Simulation summary

BiInO2 (space group R-3m); HSE06; theoretical E<sub>g</sub> (with SOC) 0.00 eV
Y<sub>3</sub>Te<sub>2</sub>Se (space group C2/m); HSE06; theoretical E<sub>g</sub> (with SOC) 0.00 eV
BiSbTe<sub>2</sub> (space group P3m1); HSE06; theoretical E<sub>g</sub> (with SOC) 0.00 eV
VWRh<sub>6</sub> (space group P4/mmm); r2SCAN; theoretical E<sub>g</sub> (with SOC) 0.00 eV
Sr<sub>2</sub>CuAu<sub>4</sub>Ge<sub>3</sub> (space group P-4m2); r2SCAN; theoretical E<sub>g</sub> (with SOC) 0.00 eV
RbNaPdSb<sub>2</sub> (space group Cmcm); HSE06; theoretical E<sub>g</sub> (with SOC) 0.00 eV
Ca<sub>3</sub>PdAu (space group P2<sub>1</sub>/c); r2SCAN; theoretical E<sub>g</sub> (with SOC) 0.00 eV
Gd<sub>3</sub>Mg<sub>3</sub>HgIn<sub>2</sub> (space group P-62m); r2SCAN; theoretical E<sub>g</sub> (with SOC) 0.00 eV
TiTaPd (space group P4/nmm); r2SCAN; theoretical E<sub>g</sub> (with SOC) 0.00 eV
Pb<sub>2</sub>AlSnS<sub>5</sub> (space group Cmc2<sub>1</sub>); r2SCAN; theoretical E<sub>g</sub> (with SOC) 0.00 eV
Hf3Ni2Pd2P4 (space group Pm); r2SCAN; theoretical E<sub>g</sub> (with SOC) 0.00 eV
Ag2AlSnTe4 (space group I-4); r²SCAN+rVV10; theoretical E<sub>g</sub> (with SOC) 0.00 eV